Calculated properties

Calculations on thermal ALD of CoSi2 on Co/Si-terminated CoSi2(110) from Co(iPr-dad)2, then Si2Cl6, then H2 (doses: 10 Pa for 2 s then 100 Pa for 10 s then 100 Pa for 10 s, with 5 s purges, iPr-dad: 1,4-diisopropyl-1,4-diazabutadiene) with a mean-field microkinetic model on rev-vdW-DF2 (worse than guessing on published processes) (remark: this model missed its lab check; the model has no sink for the precursor's carbon, so any that stays limits growth; no growth of CoSi2, with solid C favoured; that may be false, as this functional puts deposition too far uphill) yield a net per-cycle Co growth at 400 °C of 0.048 atoms/nm² and a net per-cycle Si growth at 400 °C of 0.095 atoms/nm².